DFT results

| crystal | space group | method | states at the Fermi level [per eV per atom] |
|---|---|---|---|
| MgPt2Al9 | I41/amd | r2SCAN | 0.24 |
| CaAu2Al2 | P4/nmm | r2SCAN | 0.39 |
| Mg3Pd2Zn3 | Cmcm | r2SCAN | 0.36 |
| Mg3Cu2Zn7 | R-3m | r2SCAN | 0.19 |